Relaxed structures from a DFT study of these cases:
- a 2-atom In cluster on θ-TaN(0001), with a full layer of NH in the places of the next N
- a single In adatom on θ-TaN(0001), with a full layer of NH in the places of the next N
- a 3-atom In cluster on θ-TaN(0001), with a full layer of NH in the places of the next N
- a 4-atom In cluster on θ-TaN(0001), with a full layer of NH in the places of the next N

They can include metastable forms and reference structures, such as a clean host or a free molecule. Learned potentials proposed many of the starting structures, and made any amorphous part.

A slab (H12In4N48Ta48, net moment 0.6 μB), relaxed in RPBE with the first 36 atoms held:
112
Lattice="10.1499 0 0 -5.0749 8.79 0 0 0 29.4" pbc="T T F"
Ta 0 0 2
Ta 5.075 0 2
Ta 2.537 1.465 2
Ta 7.612 1.465 2
Ta 0 2.93 2
Ta 5.075 2.93 2
Ta -2.538 4.395 2
Ta 2.537 4.395 2
Ta 0 5.86 2
Ta 5.075 5.86 2
Ta -2.538 7.325 2
Ta 2.537 7.325 2
N 3.383 0 3.44
N 8.458 0 3.44
N 0.846 1.465 3.44
N 5.921 1.465 3.44
N -1.692 2.93 3.44
N 3.383 2.93 3.44
N 0.846 4.395 3.44
N 5.921 4.395 3.44
N -1.692 5.86 3.44
N 3.383 5.86 3.44
N -4.229 7.325 3.44
N 0.846 7.325 3.44
Ta 0 0 4.88
Ta 5.075 0 4.88
Ta 2.537 1.465 4.88
Ta 7.612 1.465 4.88
Ta 0 2.93 4.88
Ta 5.075 2.93 4.88
Ta -2.538 4.395 4.88
Ta 2.537 4.395 4.88
Ta 0 5.86 4.88
Ta 5.075 5.86 4.88
Ta -2.538 7.325 4.88
Ta 2.537 7.325 4.88
N 3.384 -0.001 6.338
N 8.46 0 6.337
N 0.846 1.464 6.337
N 5.92 1.464 6.337
N -1.693 2.932 6.337
N 3.383 2.929 6.336
N 0.845 4.395 6.336
N 5.921 4.396 6.337
N -1.693 5.86 6.338
N 3.384 5.86 6.336
N -4.229 7.327 6.339
N 0.845 7.326 6.337
Ta 0.001 0.002 7.821
Ta 2.539 1.464 7.812
Ta 7.612 1.465 7.808
Ta -0.002 2.93 7.81
Ta 5.076 2.929 7.81
Ta 2.537 4.395 7.81
Ta 7.609 4.396 7.821
Ta -0.003 5.86 7.812
Ta 5.075 5.863 7.812
Ta -2.538 7.325 7.814
Ta 2.538 7.327 7.81
Ta 0.001 8.788 7.82
N 8.47 0.004 9.248
N 5.917 1.452 9.247
N 3.386 2.926 9.236
N 8.448 2.94 9.247
N 0.84 4.395 9.236
N 3.385 5.865 9.236
N 0.843 1.461 9.251
N 5.925 4.395 9.251
N -1.702 5.851 9.252
N -4.232 7.339 9.253
N 0.843 7.33 9.251
N -1.679 8.786 9.253
Ta 2.552 1.463 10.714
Ta 7.612 1.465 10.69
Ta -0.007 2.939 10.71
Ta 5.071 2.92 10.71
Ta 2.537 4.396 10.724
Ta -0.011 5.85 10.713
Ta 5.07 5.874 10.713
Ta -2.538 7.325 10.711
Ta 2.548 7.328 10.71
Ta 0.004 0.011 10.796
Ta 7.6 4.394 10.794
Ta 0.006 8.782 10.793
N 3.327 0.001 12.045
N 8.409 0.003 12.03
N 5.948 1.507 12.032
N 3.375 2.941 11.978
N 8.481 2.888 12.029
N 0.857 4.397 11.977
N 3.378 5.849 11.978
N -1.664 5.907 12.041
N 5.947 7.277 12.041
N 0.879 1.531 12.052
N 5.848 4.391 12.052
N 0.885 7.263 12.053
H 7.932 0.05 12.943
H 6.224 1.905 12.942
H 1.144 1.953 12.945
H 8.68 2.452 12.941
H 5.346 4.419 12.943
H 1.12 6.817 12.943
H 3.378 2.941 12.997
H 0.853 4.394 12.997
H 3.376 5.85 12.997
H -1.463 6.29 12.972
H -3.969 6.916 12.974
H -2.196 8.778 12.969
In 5.131 0.016 13.93
In 10.1 0.045 13.958
In 7.591 4.332 13.95
In 7.543 1.406 15.886

A slab (H12In4N48Ta48, net moment 4.3 μB), relaxed in r2SCAN+rVV10 with the first 36 atoms held:
112
Lattice="10.1499 0 0 -5.0749 8.79 0 0 0 29.4" pbc="T T F"
Ta 0 0 2
Ta 5.075 0 2
Ta 2.537 1.465 2
Ta 7.612 1.465 2
Ta 0 2.93 2
Ta 5.075 2.93 2
Ta -2.538 4.395 2
Ta 2.537 4.395 2
Ta 0 5.86 2
Ta 5.075 5.86 2
Ta -2.538 7.325 2
Ta 2.537 7.325 2
N 3.383 0 3.44
N 8.458 0 3.44
N 0.846 1.465 3.44
N 5.921 1.465 3.44
N -1.692 2.93 3.44
N 3.383 2.93 3.44
N 0.846 4.395 3.44
N 5.921 4.395 3.44
N -1.692 5.86 3.44
N 3.383 5.86 3.44
N -4.229 7.325 3.44
N 0.846 7.325 3.44
Ta 0 0 4.88
Ta 5.075 0 4.88
Ta 2.537 1.465 4.88
Ta 7.612 1.465 4.88
Ta 0 2.93 4.88
Ta 5.075 2.93 4.88
Ta -2.538 4.395 4.88
Ta 2.537 4.395 4.88
Ta 0 5.86 4.88
Ta 5.075 5.86 4.88
Ta -2.538 7.325 4.88
Ta 2.537 7.325 4.88
N 3.384 0.001 6.315
N 8.456 0 6.317
N 0.847 1.464 6.314
N 5.92 1.466 6.318
N 3.385 2.93 6.318
N 8.457 2.93 6.315
N 0.846 4.395 6.314
N 5.92 4.393 6.317
N -1.692 5.858 6.315
N 3.382 5.862 6.316
N 0.847 7.326 6.317
N 5.92 7.324 6.314
Ta 0 0 7.765
Ta 5.075 0.002 7.772
Ta 2.542 1.464 7.771
Ta 7.61 1.466 7.771
Ta 0.001 2.93 7.763
Ta 5.075 2.929 7.779
Ta 2.539 4.397 7.765
Ta 7.61 4.391 7.771
Ta 0 5.861 7.764
Ta 5.072 5.859 7.766
Ta -2.538 7.324 7.763
Ta 2.535 7.329 7.776
N 8.452 0.002 9.189
N 0.856 1.464 9.179
N 5.919 1.468 9.198
N -1.69 2.93 9.179
N 3.393 2.932 9.192
N 0.848 4.395 9.172
N 5.913 4.387 9.192
N -1.696 5.85 9.18
N 3.375 5.873 9.187
N 0.847 7.331 9.188
N 5.92 7.322 9.171
N -1.693 8.789 9.179
Ta 7.62 1.466 10.637
Ta 0.006 2.928 10.619
Ta 2.527 4.4 10.618
Ta 0.005 5.853 10.626
Ta 5.076 5.871 10.619
Ta -2.539 7.319 10.618
Ta -0.006 8.784 10.639
Ta 5.079 8.781 10.626
Ta 2.517 1.465 10.654
Ta 5.067 2.943 10.69
Ta -2.527 4.412 10.655
Ta 2.541 7.319 10.69
N 0.822 1.463 11.886
N 0.844 4.387 11.874
N 3.411 5.812 11.909
N -1.678 5.879 11.887
N -4.221 7.322 11.874
N 3.396 0.018 11.983
N 8.468 0.044 11.96
N 5.942 1.428 11.987
N 3.375 2.914 11.992
N 8.439 2.926 11.982
N 5.937 4.395 11.993
N 0.802 7.339 11.962
H -0.96 2.9 12.679
H 3.016 3.529 12.723
H 5.586 5.008 12.731
H -2.045 8.142 12.669
H 8.922 0.411 12.795
H 6.261 0.864 12.779
H 0.255 7.125 12.795
H 0.874 1.456 12.899
H 0.843 4.419 12.889
H 3.526 5.616 12.904
H -1.697 5.83 12.9
H 5.896 7.337 12.889
In 4.028 1.443 13.594
In 6.881 3.091 13.589
In 2.39 7.572 13.786
In 6.125 1.116 15.854

A slab (H12In4N48Ta48, net moment 0.8 μB), relaxed in RPBE with the first 36 atoms held:
112
Lattice="10.1499 0 0 -5.0749 8.79 0 0 0 29.4" pbc="T T F"
Ta 0 0 2
Ta 5.075 0 2
Ta 2.537 1.465 2
Ta 7.612 1.465 2
Ta 0 2.93 2
Ta 5.075 2.93 2
Ta -2.538 4.395 2
Ta 2.537 4.395 2
Ta 0 5.86 2
Ta 5.075 5.86 2
Ta -2.538 7.325 2
Ta 2.537 7.325 2
N 3.383 0 3.44
N 8.458 0 3.44
N 0.846 1.465 3.44
N 5.921 1.465 3.44
N -1.692 2.93 3.44
N 3.383 2.93 3.44
N 0.846 4.395 3.44
N 5.921 4.395 3.44
N -1.692 5.86 3.44
N 3.383 5.86 3.44
N -4.229 7.325 3.44
N 0.846 7.325 3.44
Ta 0 0 4.88
Ta 5.075 0 4.88
Ta 2.537 1.465 4.88
Ta 7.612 1.465 4.88
Ta 0 2.93 4.88
Ta 5.075 2.93 4.88
Ta -2.538 4.395 4.88
Ta 2.537 4.395 4.88
Ta 0 5.86 4.88
Ta 5.075 5.86 4.88
Ta -2.538 7.325 4.88
Ta 2.537 7.325 4.88
N 3.384 0.001 6.336
N 8.456 0 6.339
N 0.847 1.464 6.336
N 5.92 1.466 6.339
N 3.385 2.929 6.339
N 8.457 2.93 6.336
N 0.846 4.396 6.334
N 5.92 4.393 6.339
N -1.692 5.858 6.336
N 3.382 5.862 6.337
N 0.847 7.326 6.339
N 5.92 7.325 6.334
Ta -0.001 0 7.809
Ta 5.075 0.001 7.817
Ta 2.542 1.465 7.816
Ta 7.611 1.465 7.817
Ta 0.001 2.93 7.806
Ta 5.076 2.928 7.824
Ta 2.54 4.396 7.809
Ta 7.61 4.391 7.816
Ta 0 5.861 7.809
Ta 5.072 5.858 7.809
Ta -2.538 7.324 7.806
Ta 2.535 7.329 7.823
N 0.858 1.466 9.244
N -1.689 2.932 9.243
N 0.849 4.394 9.235
N -1.699 5.85 9.244
N 5.92 7.321 9.235
N -1.695 8.789 9.243
N 8.452 0.003 9.253
N 5.92 1.466 9.262
N 3.394 2.931 9.255
N 5.915 4.386 9.255
N 3.376 5.873 9.251
N 0.846 7.331 9.253
Ta 2.519 1.465 10.747
Ta 7.621 1.468 10.729
Ta 0.007 2.93 10.703
Ta -2.529 4.41 10.747
Ta 2.531 4.399 10.7
Ta 0.004 5.855 10.711
Ta 5.074 5.867 10.7
Ta -2.542 7.319 10.703
Ta -0.007 8.784 10.728
Ta 5.077 8.783 10.711
Ta 5.07 2.938 10.786
Ta 2.538 7.323 10.792
N 0.823 1.464 11.993
N 0.844 4.389 11.978
N 3.406 5.82 12.002
N -1.679 5.879 11.993
N -4.224 7.324 11.978
N 3.401 0.02 12.101
N 8.477 0.041 12.056
N 5.944 1.426 12.069
N 3.379 2.918 12.101
N 8.432 2.926 12.1
N 5.933 4.393 12.1
N 0.8 7.329 12.056
H -0.942 2.89 12.777
H 3.043 3.55 12.836
H 5.558 5 12.837
H -2.029 8.118 12.775
H 8.862 0.381 12.941
H 6.22 0.935 12.928
H 0.313 7.166 12.941
H 0.862 1.451 13.012
H 0.849 4.429 12.997
H 3.469 5.712 13.019
H -1.689 5.837 13.012
H 5.89 7.339 12.997
In 3.958 1.447 13.816
In 6.913 3.146 13.813
In 2.357 7.637 14.16
In 5.998 1.323 16.245
